Computed values

CoSi2 (Fm-3m, #225), vacancy-mediated migration of Rh, Co-substitutional, in a pair with V_Co, rich limits at Δμi = 0 or zero vacancy formation energy, whichever is reached first, without other compounds / r2SCAN (remark: this method missed its lab check; an upper bound; diffusion in real samples may be far faster) / Q with thermal equilibrium vacancies (Co-rich limit): 4.51 eV / Q with thermal equilibrium vacancies (Si-rich limit): 3.28 eV
AlH(CH3)2* → AlH(CH3)* + CH3* step on a mixed Al/Rh-terminated RhAl(110) slab carrying 3.0 co-adsorbed CH2CHCH2 per nm², surface cell area 1.01 nm² / r2SCAN+rVV10//rev-vdW-DF2 (remark: the same calculation in rev-vdW-DF2 missed its lab check on clean surfaces' barriers; the saddle has no imaginary mode on a rigid slab; the clean surface's value is doubtful) / change in apparent activation energy relative to the clean surface, both measured from the gas phase: 0.78 eV
Ge(100)-(2×1), with one H on each dimer atom, reaction Ge-H* + WF6 → Ge-F* + WHF5 (ligand's swap with surface hydrogen), 1.28 nm² cell / rev-vdW-DF2//r2SCAN+rVV10 (remark: not checked against measurements; a higher saddle may lie on the way) / activation barrier from the adsorbed state: 0.97 eV / relative energy of the transition state (zero = separated reactants): 0.67 eV / reverse activation barrier measured from the adsorbed final state: 0.13 eV / overall kinetic barrier for reaction and desorption (largest cumulative climb between any state and a later one): 1.51 eV
bare Al(111) substrate, ordered monolayer of the thiol C6H6S (R-SH → RS* + ½ H2, R = phenyl) / BEEF-vdW on rev-vdW-DF2 geometries (remark: not checked against measurements; a thicker slab binds a little more weakly; a small difference, which magnifies errors) / ΔE per added molecule (3.63 → 4.15 molecules/nm², ΔE < 0 favorable): -0.6 eV / ΔE per added molecule (4.15 → 4.84 molecules/nm², ΔE < 0 favorable): -0.1 eV